r²SCAN run on Os2Al3 [I4/mmm], free-standing 0.63 nm diameter [100] nanowire, 7 atoms per repeat, as Al4Os3, in a competing spin state with moments of up to 0.44 μB that sum to 0.61 μB (remark: magnetic here, unlike the bulk, perhaps spuriously; functionals differ widely on its moments) finished: relative energy per cell of 7 atoms (reference spin state: largest moment 0.43 μB, sum of moments 0.61 μB) = 0.00 eV